First-principles data

r²SCAN+rVV10 gives orthorhombic GaSI (Pca21) a calculated least direct gap with spin-orbit coupling of 2.35 eV.
r²SCAN+rVV10 gives rhombohedral Na8OI3Br3 (R-3m) a calculated least direct gap with spin-orbit coupling of 3.03 eV.